rev-vdW-DF2 run on bare tetragonal SrTiO3(001), TiO2-ended, ordered monolayer of the carboxylic acid C7H6O2 (R-COOH → RCOO* + H*, R = phenyl, H* on a surface anion), 2.2 molecules per nm², 2 per cell (remark: this kind of calculation missed its lab check) finished: monolayer height, measured from the uncoated surface's highest atom to the molecules' highest atom with H omitted = 6.3 Å
rev-vdW-DF2 run on β-Si3N4(0001) surface with 6.0 OH/nm² and 6.0 NH/nm², ordered monolayer of the silanetriol C7H10O3Si (O-H* + R-Si(OH)3 → O-Si(OH)2R* + H2O, R = benzyl), 4 molecules per nm², 2 per cell (remark: this kind of calculation missed its lab check; the silanes aren't cross-linked) finished: monolayer height, measured from the uncoated surface's highest atom to the molecules' highest atom with H omitted = 6.7 Å
rev-vdW-DF2 run on bare Ir(111), ordered monolayer of the alkyne C10H18 (R-C≡CH → RCC* + ½ H2, R = octyl), 5.24 molecules per nm², 1 per cell (remark: this kind of calculation missed its lab check) finished: monolayer height, measured from the uncoated surface's highest atom to the molecules' highest atom with H omitted = 12.2 Å
rev-vdW-DF2 run on bare Au(111) substrate, ordered monolayer of the alcohol C18H38O (R-OH → RO* + ½ H2, R = octadecyl), 3.92 molecules per nm², 2 per cell (remark: this kind of calculation missed its lab check; without the herringbone reconstruction) finished: monolayer height, measured from the uncoated surface's highest atom to the molecules' highest atom with H omitted = 17.1 Å